First-principles data

Formula  Case  Theory  Energy of formation [eV]
orthorhombic NbKO3  neutral V_{O} (site 2 of 2), -1% biaxial (100) strain, 30-atom supercell, elemental reference states  DFT-PBEsol  5.33